DFT results

1. the gas-phase protolysis W(OH)2Br3 + H2O → W(OH)3Br2 + HBr: ωB97M-V//ωB97X-D3(BJ) Eckart tunneling factor at the highest transition state (100 °C) 1.3, Eckart tunneling factor at the highest transition state (200 °C) 1.2, Eckart tunneling factor at the highest transition state (300 °C) 1.1, Eckart tunneling factor at the highest transition state (400 °C) 1.1
2. gas-phase reaction Mo(MeCp)(CO)2(NO) + SiH(OSiH3)3 → MoH(CO)2(NO) + Si(OSiH3)3(cyclo[C(CH3)CHCHCHCH]), second reactant: a molecular model of a hydride; surface modeled: silica: ωB97M-V//ωB97X-D3(BJ) Eckart tunneling factor at the highest transition state (100 °C) 1, Eckart tunneling factor at the highest transition state (200 °C) 1, Eckart tunneling factor at the highest transition state (300 °C) 1, Eckart tunneling factor at the highest transition state (400 °C) 1
3. gas-phase protolysis Ni(CH2CHCH2)Cp + (CH3)2NNH2 → Ni(CH3N(CH3)NH)Cp + CH3CHCH2: ωB97M-V//ωB97X-D3(BJ) Eckart tunneling factor at the highest transition state (100 °C) 5.5, Eckart tunneling factor at the highest transition state (200 °C) 2.6, Eckart tunneling factor at the highest transition state (300 °C) 1.9, Eckart tunneling factor at the highest transition state (400 °C) 1.6
4. protolytic elimination of CH₄ from Sn(CH₃)₃(OH) + H₂O to form Sn(CH₃)₂(OH)₂ in the gas phase: ωB97M-V//ωB97X-D3(BJ) Eckart tunneling factor at the highest transition state (100 °C) 3.2, Eckart tunneling factor at the highest transition state (200 °C) 1.9, Eckart tunneling factor at the highest transition state (300 °C) 1.5, Eckart tunneling factor at the highest transition state (400 °C) 1.4
5. gas-phase reaction WH2Cp2 + TiCl₄ → WHCp2Cl + TiHCl₃: ωB97M-V//ωB97X-D3(BJ) Eckart tunneling factor at the highest transition state (100 °C) 1, Eckart tunneling factor at the highest transition state (200 °C) 1, Eckart tunneling factor at the highest transition state (300 °C) 1, Eckart tunneling factor at the highest transition state (400 °C) 1
6. protolytic elimination of H₂ from GeH₂F₂ + HF to form GeHF₃ in the gas phase: ωB97M-V//ωB97X-D3(BJ) Eckart tunneling factor at the highest transition state (100 °C) 2.7, Eckart tunneling factor at the highest transition state (200 °C) 1.8, Eckart tunneling factor at the highest transition state (300 °C) 1.5, Eckart tunneling factor at the highest transition state (400 °C) 1.3
7. gas-phase ligand exchange TaCp(CO)4 + AlCl3 → TaCl(CO)4 + AlCpCl2: ωB97M-V//ωB97X-D3(BJ) Eckart tunneling factor at the highest transition state (100 °C) 1, Eckart tunneling factor at the highest transition state (200 °C) 1, Eckart tunneling factor at the highest transition state (300 °C) 1, Eckart tunneling factor at the highest transition state (400 °C) 1
8. gas-phase protolysis Cu(P(CH3)3)(acac) + HCl → Cu(P(CH3)3)Cl + Hacac, Hacac: acetylacetone (enol), acac: acetylacetonate: ωB97M-V//ωB97X-D3(BJ) Eckart tunneling factor at the highest transition state (100 °C) 1, Eckart tunneling factor at the highest transition state (200 °C) 1, Eckart tunneling factor at the highest transition state (300 °C) 1, Eckart tunneling factor at the highest transition state (400 °C) 1
9. protolytic elimination of CH₄ from AlH(CH₃)₂ + HBr to form AlH(CH₃)Br in the gas phase: ωB97M-V//ωB97X-D3(BJ) Eckart tunneling factor at the highest transition state (100 °C) 1.2, Eckart tunneling factor at the highest transition state (200 °C) 1.1, Eckart tunneling factor at the highest transition state (300 °C) 1.1, Eckart tunneling factor at the highest transition state (400 °C) 1
10. gas-phase protonolysis of CpRh(butadiene) by PH₃, giving Rh(CH₂CHCHCH₂)(PH₂) and CpH: ωB97M-V//ωB97X-D3(BJ) Eckart tunneling factor at the highest transition state (100 °C) 1, Eckart tunneling factor at the highest transition state (200 °C) 1, Eckart tunneling factor at the highest transition state (300 °C) 1, Eckart tunneling factor at the highest transition state (400 °C) 1
11. protolytic elimination of CH₄ from Si(CH₃)(NH₂)₃ + NH₃ to form Si(NH₂)₄ in the gas phase: ωB97M-V//ωB97X-D3(BJ) Eckart tunneling factor at the highest transition state (100 °C) 2.3, Eckart tunneling factor at the highest transition state (200 °C) 1.6, Eckart tunneling factor at the highest transition state (300 °C) 1.4, Eckart tunneling factor at the highest transition state (400 °C) 1.3
12. the gas-phase ligand exchange SiBr(CH3)3 + Al(CH3)3 → Si(CH3)4 + Al(CH3)2Br: ωB97M-V//ωB97X-D3(BJ) Eckart tunneling factor at the highest transition state (100 °C) 1, Eckart tunneling factor at the highest transition state (200 °C) 1, Eckart tunneling factor at the highest transition state (300 °C) 1, Eckart tunneling factor at the highest transition state (400 °C) 1
13. the gas-phase protolysis GeHI3 + HI → GeI4 + H2: ωB97M-V//ωB97X-D3(BJ) Eckart tunneling factor at the highest transition state (100 °C) 2.4, Eckart tunneling factor at the highest transition state (200 °C) 1.7, Eckart tunneling factor at the highest transition state (300 °C) 1.4, Eckart tunneling factor at the highest transition state (400 °C) 1.3
14. the gas-phase silylation Ru(Me-amd)2(CO)2 + SiH2Cl2 → Ru(Me-amd)(SiHCl2)(CO)2 + HMe-amd, HMe-amd: N,N'-dimethylacetamidine, Me-amd: N,N'-dimethylacetamidinate: ωB97M-V//ωB97X-D3(BJ) Eckart tunneling factor at the highest transition state (100 °C) 1, Eckart tunneling factor at the highest transition state (200 °C) 1, Eckart tunneling factor at the highest transition state (300 °C) 1, Eckart tunneling factor at the highest transition state (400 °C) 1
15. vapor-phase oxidative addition (OA) step RuH₂(PF₃)₃ + CH₃CH₂I → RuH₂(C₂H₅)I(PF₃)₃: ωB97M-V//ωB97X-D3(BJ) Eckart tunneling factor at the highest transition state (100 °C) 1.1, Eckart tunneling factor at the highest transition state (200 °C) 1.1, Eckart tunneling factor at the highest transition state (300 °C) 1, Eckart tunneling factor at the highest transition state (400 °C) 1
16. gas-phase reaction of MoF₆ with CH₃C(O)OH to form Mo(CH₃C(O)O)F₅ by proton transfer and HF elimination: ωB97M-V//ωB97X-D3(BJ) Eckart tunneling factor at the highest transition state (100 °C) 1, Eckart tunneling factor at the highest transition state (200 °C) 1, Eckart tunneling factor at the highest transition state (300 °C) 1, Eckart tunneling factor at the highest transition state (400 °C) 1
17. gas-phase silylation Cu(dmap)2 + SiH2Cl2 → Cu(SiHCl2)(dmap) + Hdmap, Hdmap: 1-dimethylamino-2-propanol, dmap: 1-dimethylamino-2-propoxide: ωB97M-V//ωB97X-D3(BJ) Eckart tunneling factor at the highest transition state (100 °C) 1, Eckart tunneling factor at the highest transition state (200 °C) 1, Eckart tunneling factor at the highest transition state (300 °C) 1, Eckart tunneling factor at the highest transition state (400 °C) 1
18. gas-phase abstraction Rh(MeCp)(chd) + Br → Rh(cyclo[CH2CHCHCHCHCH])(MeCp) + HBr, chd: 1,3-cyclohexadiene: ωB97M-V//ωB97X-D3(BJ) Eckart tunneling factor at the highest transition state (100 °C) 1, Eckart tunneling factor at the highest transition state (200 °C) 1, Eckart tunneling factor at the highest transition state (300 °C) 1, Eckart tunneling factor at the highest transition state (400 °C) 1
19. the gas-phase oxidative addition Rh(CH2CHCH2)(CO)2 + HBr → RhH(CH2CHCH2)Br(CO)2: ωB97M-V//ωB97X-D3(BJ) Eckart tunneling factor at the highest transition state (100 °C) 1, Eckart tunneling factor at the highest transition state (200 °C) 1, Eckart tunneling factor at the highest transition state (300 °C) 1, Eckart tunneling factor at the highest transition state (400 °C) 1
20. vapor-phase oxidative addition (OA) step RhH(CO)₃ + PH₃ → RhH₂(PH₂)(CO)₃: ωB97M-V//ωB97X-D3(BJ) Eckart tunneling factor at the highest transition state (100 °C) 1.1, Eckart tunneling factor at the highest transition state (200 °C) 1, Eckart tunneling factor at the highest transition state (300 °C) 1, Eckart tunneling factor at the highest transition state (400 °C) 1
21. gas-phase silylation reaction MoOF₄ + SiH₂Cl₂ → MoO(SiHCl₂)F₃ + HF: ωB97M-V//ωB97X-D3(BJ) (ωB97X-V for some structures) Eckart tunneling factor at the highest transition state (100 °C) 3.5, Eckart tunneling factor at the highest transition state (200 °C) 2, Eckart tunneling factor at the highest transition state (300 °C) 1.6, Eckart tunneling factor at the highest transition state (400 °C) 1.4
22. the gas-phase protolysis Ir(OH)3F3 + H2O → Ir(OH)4F2 + HF: ωB97M-V//ωB97X-D3(BJ) Eckart tunneling factor at the highest transition state (100 °C) 1, Eckart tunneling factor at the highest transition state (200 °C) 1, Eckart tunneling factor at the highest transition state (300 °C) 1, Eckart tunneling factor at the highest transition state (400 °C) 1
23. vapor-phase oxidative addition (OA) step Co(CO)₃ + CH₃OH → CoH(CH₃O)(CO)₃: ωB97M-V//ωB97X-D3(BJ) Eckart tunneling factor at the highest transition state (100 °C) 2, Eckart tunneling factor at the highest transition state (200 °C) 1.5, Eckart tunneling factor at the highest transition state (300 °C) 1.3, Eckart tunneling factor at the highest transition state (400 °C) 1.2
24. gas-phase abstraction Ru(PhEt)(chd) + F → Ru(cyclo[C(CHCH3)CHCHCHCHCH])(chd) + HF, PhEt: ethylbenzene, chd: 1,3-cyclohexadiene: ωB97M-V//ωB97X-D3(BJ) Eckart tunneling factor at the highest transition state (100 °C) 1, Eckart tunneling factor at the highest transition state (200 °C) 1, Eckart tunneling factor at the highest transition state (300 °C) 1, Eckart tunneling factor at the highest transition state (400 °C) 1